Computed values

compound	symmetry	case	functional	remark	result
rock-salt GaN	Fm-3m	Au substituting for Ga, 1 in 16	AM05	-	computed energy separation between the highest filled and lowest empty states 0.000 eV
Bi2OSTe	I-4m2, No. 119	-	rMS-RPBEl	doubtful: it includes the strain energy of another functional's geometry	energy relative to the composition-weighted average of Bi2O2Te and Bi2S2Te in their I4/mmm forms 176.5 meV per atom
AuMgPdZn	-	slab model of the (110) surface, ~13 Å thick, outermost Au replaced by Cu	HSE06	-	work function 4.17 eV
CNP2V4	P-3m1, No. 164	O_N center, 1 out of 4	PBEsol+DMFT	-	largest screened d-shell local moment in the paramagnetic phase 0.309 Bohr magnetons; maximum short-time (τ = 0) d-shell moment 1.840 Bohr magnetons